DFT results

interstitial H near the interface of h-BN on monolayer MoS2, 0.5 Å into the h-BN from interface 1, bonded to 1 N at charge +1, bonded to 1 S at charge -1, Fermi level at the VBM of monolayer MoS2, against H2 molecules by HSE06+D3(BJ) (remark: one site in one model; not converged with the cell's size; not checked against measurements) → formation energy (charge +1) -0.73 eV